compound & space group & method & result \\
\hline
RhCu$_7$Al$_6$ & R3m & DFT (r2SCAN) & ΔE$_f$ -0.4 eV per atom \\
Cu$_2$Ti$_6$O$_{13}$ & C2/m & DFT (r2SCAN) & mean atomic volume 13 Å³ per atom \\
Sr7Sn23Sb2O32 & P1 & HSEsol & ΔE$_f$ -1.6 eV per atom \\
HfNiB2 & Cmcm & DFT (r2SCAN) & compression modulus 257 GPa \\